We ran HSE06 on O at an interstitial site near the interface between (001)-oriented silicon and its SiO₂ overlayer in model 3 (0.1 Å into the Si from interface 1, bonded to 2 Si at charge 0, bonded to 2 Si at charge -2) (remark: one site in one model; one charge is only metastable; its rebonding leaves an atom further out short of a bond; this method missed its lab check) and found that its transition level above valence band of amorphous SiO2 (0/-2) is 5.88 eV and its transition level below conduction band of amorphous SiO2 (0/-2) is 1.59 eV.
We ran HSE06 on an interstitial C defect in the near-interface region of a SiO₂/4H-SiC(112̄0) stack (2.5 Å into the amorphous SiO2 from interface 2, bonded to 2 O + 1 Si at charge +2, bonded to 2 O + 1 Si at charge -2) (remark: one site in one model; includes a wider rearrangement of the stack; its rebonding leaves an atom further out short of a bond; this method missed its lab check) and found that its transition level above valence band of amorphous SiO2 (-1/-2) is 5.28 eV and its transition level below conduction band of amorphous SiO2 (-1/-2) is 2.19 eV.